First-principles data

Task: estimate the HSE result for C on Si's site near the interface of nitrided SiO2 on 4H-SiC(11-20) (0.9 Å into the 4H-SiC from interface 2, at a site bonded to 1 C + 2 N + 1 O) (remark: one site in one model; one charge is only metastable; this method missed its lab check; includes rebonding).
Answer: vertical level above valence band of 4H-SiC (charge -2 to -1) 2.23 eV, relaxation energy after the vertical transition (charge -2 to -1) 1.60 eV and mass-weighted displacement ΔQ between the charge states (-1/-2) 6.5 amu^½ Å